Calculated properties

GaN (gallium(III) nitride), potassium dopant on a gallium site, charge -1, spin 1/2, about Cs symmetry, nucleus: Ga with 4 N at 1.94 to 1.98 Å, 4.95 Å from the atom with the most spin
functional: r2SCAN on HSE06 geometries
⁶⁹Ga quadrupolar coupling constant C_Q: 4.47 MHz
net spin within the atom's Voronoi cell: 0.000 electrons